DFT results

With r2SCAN, we obtain for Rb2TaNbO6 [R3m] a net magnetic moment of 0.00 μB/atom. With HSE06, we obtain for Be5CN2 [P63mc, #186] a computed least direct gap of 5.10 eV and a density of 2.61 g/cm³.